DFT results

clean (111) facet of Rh, reaction Hf(NMe2)4 → C8H23HfN4* + H* (by C-H scission; Hf(NMe2)4 = tetrakis(dimethylamido)hafnium) at a full inhibitor layer of aniline (bound by aniline → C6H6N* + ½ H2; 3.0 per nm²), less one molecule per cell,, 0.99 nm² cell by r²SCAN+rVV10 (remark: r2SCAN+rVV10's magnetism here may be an artefact) -> transition-state Bader charge of the reacting Rh atom 0.03 e, transition-state Bader charge of the reacting C atom 0.40 e, transition-state Bader charge of the reacting H atom -0.04 e